Computed values

GGA-PBEsol run on Sn2S2TeSe, sheet finished: length of lattice vector a = 3.753 angstrom, average nearest-neighbour interatomic distance = 2.654 angstrom, distance between the outermost atomic planes = 3.358 angstrom, average distance from Se to its 3 nearest neighbors = 2.684 angstrom, average distance from Te to its 3 nearest neighbors = 2.907 angstrom
GGA-PBEsol run on AgIn3 in P63/mmc, Ni substituting for Ag, 1 in 6 finished: length of lattice vector a = 8.809 angstrom, cell length c = 3.031 angstrom, average bond length at the dopant site (8 nearest neighbors) = 2.776 angstrom, relative change in volume per atom = -2.188 %
GGA-PBEsol run on PtSn4-type IrSn4 finished: length of lattice vector a = 6.364 angstrom, b lattice parameter = 11.31 angstrom, cell length c = 6.324 angstrom, crystallographic density D_x = 9.736 g/cc, average nearest-neighbour interatomic distance = 2.746 angstrom, smallest interatomic separation = 2.746 angstrom
GGA-PBE run on monoclinic AlGaO3 finished: length of lattice vector a = 12.28 angstrom, b lattice parameter = 3.026 angstrom, cell length c = 5.765 angstrom, crystallographic density D_x = 4.611 g/cc, average nearest-neighbour interatomic distance = 1.820 angstrom, β (conventional cell) = 103.3 degrees